Within DFT (r2SCAN), Ga1 Mo1 Ta2 (Fm-3m, No. 225) (cell parameters taken from Ta2MoLi) is found to have a N(E_F) of 1.208 states/eV per atom and an average electron speed at the Fermi level of 3.003 10⁵ m/s.